Q: What does transition-state theory on PBEsol with r2SCAN+rVV10's prefactor give for a single Pd adatom on the Ir(100) surface (remark: the same calculation in r2SCAN+rVV10 missed its lab check on barriers)?
A: The rate per path of hopping in the easiest direction (25 °C) is 0.0015 s⁻¹, the rate per path of hopping in the easiest direction (100 °C) is 1.8 s⁻¹, the rate per path of hopping in the easiest direction (250 °C) is 5600 s⁻¹ and the rate per path of hopping in the easiest direction (400 °C) is 490000 s⁻¹.